{"formula": "CaAl2O4", "sg": "P21/m", "case": "-2.4% uniaxial strain along [100]", "xc": "rigid-ion Morse (force field)", "strain energy per atom [meV atom⁻¹]": 6.423, "uniaxial stress (+ tensile, − compressive) [GPa]": -8.498}
{"formula": "TiAu5", "sg": "P-62m", "xc": "GGA-PBEsol", "ρ × λ parallel to the c axis [10⁻¹⁶ Ω m²]": 8.526, "VRH Poisson's ratio": 0.383, "longitudinal acoustic velocity (polycrystalline average) [km s⁻¹]": 3.698, "isotropic aggregate VS [km s⁻¹]": 1.612, "Debye temperature derived from elastic moduli [K]": 212.2}